| Crystal | Space group | Method | Remark | Result |
|---|---|---|---|---|
| In2GaBi3 | Cm, #8 | HSE06 | - | softest optical mode frequency at q = 0 (negative if unstable) 20.73 cm-1 |
| CaYPd2 | P4/mmm, #123 | SG4 | - | softest optical mode frequency at q = 0 (negative if unstable) 92.16 cm-1 |
| CaMg2Cu4 | I4/mmm, #139 | r2SCAN-L | doubtful: it includes the strain energy of another functional's geometry | formation energy -0.1 eV per atom |
| ordered Al0.25In0.75Sb | P-43m, #215 | r2SCAN | - | ρ 5.298 g/cc; mean nearest-neighbor separation 2.748 Å; unit-cell edge length a 6.456 Å; average distance from In to its 4 nearest neighbors 2.829 Å; average distance from Al to its 4 nearest neighbors 2.699 Å |
| Na3AuO | Pm-3m, #221 | PBEsol | - | V/N 19 Å3/atom |
| Zn7P | Fm-3m | r2SCAN | - | V/N 15 Å3/atom |
| La4Se5S | P-1 | PET-MAD-S 1.6 (machine-learned potential) | - | softest optical mode frequency at q = 0 (negative if unstable) 58.02 cm-1 |
| ordered Cd0.5Hg0.5S0.5Te0.5 | Pmm2, #25 | Hartree-Fock+SOC | - | calculated lowest direct bandgap 5.522 eV |